Task: estimate the LAK on r2SCAN geometries result for a Ga atom (bonded to 5 O; to 4 O without the defect; 3.00 Å from the defect) at interstitial H (charge -1; as a hydroxyl; nearest metals Ga at 2.3 Å, Zn at 2.6 Å, In at 2.8 Å, In at 2.8 Å and Zn at 2.9 Å) in amorphous InGaZnO4 with a low mass density of 5.53 g cm⁻³ (remark: such values missed their lab check; a learned potential made the glass; it may ionize in a larger cell; metals trap two of the electrons, and in HSE06 such forms are almost never as stable as charge +1; includes a lasting rearrangement of the glass).
Answer: quadrupole coupling C_Q of ⁷¹Ga -17.7 MHz